First-principles data

Calculations on In3Ga2AlP6 [C2, #5] with HSEsol yield a computed VBM–CBM gap of 2.00 eV.

With GGA-PBEsol, we obtain for FeSbS4 [P-6m2] a computed VBM–CBM gap of 0.00 eV.